{"compound": "Al3In2AsP4", "space_group": "R3m", "system": "+1.6% biaxial strain in the (0001) plane", "method": "DFT-HSE06", "electron effective mass [m_e]": 0.35}
{"compound": "Al4BN4Sb", "space_group": "R3m", "method": "MACE-MPA-0 (machine-learned potential)", "formation energy [eV/atom]": -0.79}
{"compound": "Cu3AgZn2Si2Se8", "space_group": "C2", "method": "DFT-r2SCAN", "volume [Å³/atom]": 21.9}
{"compound": "orthorhombic inverse perovskite Ca3SiO", "space_group": "Pnma", "system": "-0.5% biaxial strain in the (010) plane", "method": "N12", "remark": "doubtful", "energy relative to the unstrained cell [meV/atom]": 0.554, "mean in-plane stress, positive in tension [GPa]": -0.780}
{"compound": "HfZrN2O", "space_group": "I4mm", "method": "DFT-PBEsol", "volume [Å³/atom]": 17.4}
{"compound": "Cu6AgNi", "space_group": "P2/m", "system": "at 7.5 GPa", "method": "HSEsol+SOC", "calculated band gap [eV]": 0.00}
{"compound": "AuY8", "space_group": "P-62m", "method": "DFT (LDA)", "density of states within about 0.2 eV of the Fermi level [states/eV per atom]": 1.178}
{"compound": "C11b Cr2Al", "space_group": "I4/mmm", "system": "+2% uniaxial strain along [100], other dimensions held", "method": "HSE12", "calculated band gap [eV]": 0.00}